tetragonal MnFeCo<sub>2</sub>Ni<sub>4</sub> [P-4m2], Pd substitutional on Ni (Pd<sub>Ni</sub>) (next to 4 Co, 2 Fe, 2 Mn and 4 Ni), 1 out of 16; SevenNet-0 (machine-learned potential); substitution energy: 0.36 eV
monoclinic Sb<sub>2</sub>AsS<sub>2</sub> [C2/m], Pt substitutional on Sb (Pt<sub>Sb</sub>) (3-fold site), 1 out of 12; r2SCAN+D3(BJ); substitution energy: 1.03 eV
monoclinic LiAuP<sub>2</sub> [C2/m], Zn substitutional on Au (Zn<sub>Au</sub>), 1 out of 12; MACE-MPA-0 (machine-learned potential); substitution energy: 0.62 eV
orthorhombic Cu<sub>2</sub>ZnSiS<sub>4</sub> [Pmn2<sub>1</sub>], Te substitutional on Zn (Te<sub>Zn</sub>), 1 out of 4; r2SCAN+SOC (remark: doubtful: it includes the strain energy of another functional's geometry); substitution energy: 3.69 eV
monoclinic Ru<sub>3</sub>PtPd<sub>2</sub>Si<sub>3</sub> [Pm], Zn substitutional on Pt (Zn<sub>Pt</sub>), 1 out of 4; MACE-MPA-0 (machine-learned potential) (remark: doubtful: it relaxed to a cell whose proportions differ from the given one's by over 8%); substitution energy: 0.74 eV
monoclinic MgHg<sub>2</sub>STe<sub>2</sub> [Cm], Cl substitutional on Te (Cl<sub>Te</sub>) (next to 3 Hg and 1 Mg), 1 out of 12; MACE-MPA-0 (machine-learned potential); substitution energy: -0.98 eV
rhombohedral In<sub>2</sub>Al<sub>2</sub>P<sub>3</sub>Sb [R3m], Sn substitutional on Sb (Sn<sub>Sb</sub>), 1 out of 4; r2SCAN; substitution energy: 0.48 eV
orthorhombic Cd<sub>6</sub>HgSe<sub>3</sub>Te<sub>4</sub> [Imm2], Sb substitutional on Te (Sb<sub>Te</sub>) (site 1 of 4), 1 out of 8; MACE-MPA-0 (machine-learned potential); substitution energy: 1.18 eV